Simulation summary

| formula | space group | system | measured | theory | remark | result |
|---|---|---|---|---|---|---|
| L21 VRu2Ga | - | Mn_{Ru}, 1/16 substitution | - | DFT-HSE06 | - | average DOS within approximately ±0.4 eV of the Fermi level 0.133 states/eV per atom |
| monoclinic Ta4MoS3Se7 | No. 8 | - | - | r²SCAN+D3(BJ) | - | average DOS within approximately ±0.4 eV of the Fermi level 0.521 states/eV per atom |
| monoclinic SrCa3Zn | No. 8 | neutral V_{Ca} (site 3 of 6), supercell size: 30 atoms | - | DFT-r2SCAN | - | average DOS within approximately ±0.4 eV of the Fermi level 1.051 states/eV per atom |
| W3Mo | I4/mmm | - | - | r²SCAN+SOC | - | average DOS within approximately ±0.4 eV of the Fermi level 0.445 states/eV per atom |
| monoclinic TaMo3Se6Te2 | No. 8 | neutral V_{Te} (next to 1 Mo and 2 Ta), supercell size: 24 atoms | - | rev-vdW-DF2 | doubtful: the average over energy may be far from the value at the Fermi level itself, and can even change the other way | average DOS within approximately ±0.4 eV of the Fermi level 0.205 states/eV per atom |
| orthorhombic Pd6Au5Al | No. 71 | neutral V_{Pd} (next to 1 Al, 7 Au and 5 Pd), supercell size: 24 atoms | - | DFT-r2SCAN | - | average DOS within approximately ±0.4 eV of the Fermi level 0.349 states/eV per atom |
| tetragonal Ca2Pd4AlGe3 | No. 115 | - | - | DFT-r2SCAN | - | average DOS within approximately ±0.4 eV of the Fermi level 0.478 states/eV per atom |
| Heusler MnCo2Sn | - | Cr_{Mn}, 1/8 substitution | - | DFT-r2SCAN | - | average DOS within approximately ±0.4 eV of the Fermi level 0.544 states/eV per atom; spin polarisation in the vicinity of the Fermi level 10.67 %; total spin magnetic moment of the cell 40.22 μB; largest on-site spin moment 3.476 μB |
| Y4Pt4GaSn | P4/m | - | - | TPSS | - | average DOS within approximately ±0.4 eV of the Fermi level 0.589 states/eV per atom |
| orthorhombic ZnGaSnSb3 | No. 44 | neutral Sb_{Sn}, supercell size: 30 atoms | - | HSEsol | - | average DOS within approximately ±0.4 eV of the Fermi level 0.102 states/eV per atom |
| trigonal Pd2In3 | No. 164 | Cd_{In} (6-fold site), 1/18 substitution | - | vdW-DF-cx | - | average DOS within approximately ±0.4 eV of the Fermi level 0.284 states/eV per atom |
| trigonal Sn2AsTe | No. 164 | - | - | DFT-HSE06 | - | average DOS within approximately ±0.4 eV of the Fermi level 0.406 states/eV per atom |
| Y3Cu4Si4 | C2/m | - | - | DFT-r2SCAN | - | average DOS within approximately ±0.4 eV of the Fermi level 0.223 states/eV per atom |
| triclinic Sc8Hf2Zr | No. 2 | - | - | DFT-r2SCAN | - | average DOS within approximately ±0.4 eV of the Fermi level 1.467 states/eV per atom |
| tetragonal Ta3B2 | No. 127 | Fe_{Ta} (12-fold site), 1/18 substitution | - | DFT-r2SCAN | - | average DOS within approximately ±0.4 eV of the Fermi level 0.280 states/eV per atom; spin polarisation in the vicinity of the Fermi level 5.05 %; total spin magnetic moment of the cell 2.299 μB; largest on-site spin moment 2.435 μB |
| GeSi15 | R3 | - | - | GFN1-xTB (tight binding) | - | average DOS within approximately ±0.4 eV of the Fermi level 0.234 states/eV per atom |
| tetragonal NbW2Mo5 | No. 139 | neutral V_{Mo} (next to 2 Mo, 2 Nb and 4 W), supercell size: 32 atoms | - | DFT-HSE06 | - | average DOS within approximately ±0.4 eV of the Fermi level 0.433 states/eV per atom |
| monoclinic PtAg2 | No. 10 | - | - | WC | - | average DOS within approximately ±0.4 eV of the Fermi level 0.421 states/eV per atom |
| NbW2S3Te3 | Cm | N substituting for S (site 2 of 3), 1 in 9 | - | r²SCAN+rVV10 | - | average DOS within approximately ±0.4 eV of the Fermi level 0.363 states/eV per atom |
| tetragonal Y2Sc2CSb2 | No. 139 | neutral Sb_{Y}, supercell size: 35 atoms | - | DFT-r2SCAN | - | average DOS within approximately ±0.4 eV of the Fermi level 0.659 states/eV per atom |
| Sc6As5Se | C2/m | - | - | DFT (LDA) | - | average DOS within approximately ±0.4 eV of the Fermi level 0.222 states/eV per atom |
| cubic MoPtNi4 | No. 216 | - | - | MS0 | - | average DOS within approximately ±0.4 eV of the Fermi level 0.971 states/eV per atom |
| TiNb4TaC6 | P1 | - | - | DFT (LDA) | - | average DOS within approximately ±0.4 eV of the Fermi level 0.342 states/eV per atom |
| Mg6Ir | Cmcm | - | - | DFT-HSE06 | - | average DOS within approximately ±0.4 eV of the Fermi level 0.376 states/eV per atom |
| Mg4YPt2 | P42/mnm | Ag substituting for Mg, 1 in 32 | - | r²SCAN+SOC | - | average DOS within approximately ±0.4 eV of the Fermi level 0.482 states/eV per atom |
| Ti2CSb | R-3m | B substituting for C, 1 in 7 | - | HSEsol | - | average DOS within approximately ±0.4 eV of the Fermi level 0.603 states/eV per atom |
| tetragonal Y2ScGaN | No. 123 | neutral V_{Ga}, supercell size: 30 atoms | - | r²SCAN+D3(BJ) | - | average DOS within approximately ±0.4 eV of the Fermi level 0.638 states/eV per atom |
| Co4CuAl5 | P4/mmm | Sn substituting for Al (site 1 of 3), 10% Sn | - | WC | - | average DOS within approximately ±0.4 eV of the Fermi level 0.498 states/eV per atom |
| TaS2 | R-3m | Au substituting for Ta, 1 in 8 | - | HSEsol | - | average DOS within approximately ±0.4 eV of the Fermi level 0.385 states/eV per atom |
| hexagonal CaLa2Au6 | No. 191 | - | - | DFT-HSE06 | - | average DOS within approximately ±0.4 eV of the Fermi level 0.518 states/eV per atom |
| alpha-elemental iron | - | - | ordered moment 2.175 μB (α, for Fe, 300 K, spin moment) | TASK | - | average DOS within approximately ±0.4 eV of the Fermi level 0.733 states/eV per atom; spin polarisation in the vicinity of the Fermi level -68.84 %; largest on-site spin moment 2.829 μB |
| trigonal HfSnTe4 | No. 156 | - | - | rev-vdW-DF2 | - | average DOS within approximately ±0.4 eV of the Fermi level 0.420 states/eV per atom |